Computed values

SevenNet-l3i5+D3(BJ) (machine-learned potential) run on MgCdHg3S5 (R3m) (remark: without LO-TO splitting) finished: top zone-centre optical mode = 350 1/cm
PBEsol run on Pb3Hf2TiO9 (P3m1) (remark: without LO-TO splitting) finished: top zone-centre optical mode = 799 1/cm
HSE06 run on NiAl4 (R-3m), on the lattice of AgAl4 (remark: without LO-TO splitting) finished: top zone-centre optical mode = 264 1/cm
PBEsol run on Cd2Zn4SeTe5 (P3m1) (remark: without LO-TO splitting) finished: top zone-centre optical mode = 218 1/cm
HSE06 run on RbLiSnCl6 (P312), +0.8% biaxial strain in the (0001) plane (remark: without LO-TO splitting) finished: top zone-centre optical mode = 316 1/cm
BEEF-vdW run on Na2BaS2 (I4/mmm) (remark: without LO-TO splitting) finished: top zone-centre optical mode = 252 1/cm
r2SCAN run on Cs2SnCl2Br2 (I4/mmm) (remark: without LO-TO splitting) finished: top zone-centre optical mode = 120 1/cm
HSE06 run on Sr2CuInO3Se (P4/nmm) (remark: without LO-TO splitting) finished: top zone-centre optical mode = 624 1/cm
r2SCAN run on SrSnF6 (Fm-3m) (remark: without LO-TO splitting) finished: top zone-centre optical mode = 620 1/cm
r2SCAN run on Cu2CdSiS4 (Pmn21), -1.5% uniaxial strain along [010] (remark: without LO-TO splitting) finished: top zone-centre optical mode = 521 1/cm
PET-MAD-S 1.6 (machine-learned potential) run on θ-tantalum(III) nitride (remark: without LO-TO splitting) finished: top zone-centre optical mode = 499 1/cm
PET-OMAD-S+D3(BJ) (machine-learned potential) run on MgGa2S2Te2 (C2) (remark: without LO-TO splitting) finished: top zone-centre optical mode = 346 1/cm
PBEsol run on CuCNSe (P63mc) (remark: without LO-TO splitting) finished: top zone-centre optical mode = 2181 1/cm
r2SCAN run on InAl4SbAs4 (Imm2), +1% biaxial strain in the (001) plane (remark: without LO-TO splitting) finished: top zone-centre optical mode = 366 1/cm
r2SCAN run on niobia (C2/m), +3% uniaxial strain along [001] (remark: without LO-TO splitting) finished: top zone-centre optical mode = 967 1/cm; vs lab value: unstrained Nb2O5 (N, C2/m): highest zone-centre phonon 995 cm⁻¹ (298 K)
vdW-DF-cx run on CaLaAuZn (F-43m) (remark: without LO-TO splitting) finished: top zone-centre optical mode = 175 1/cm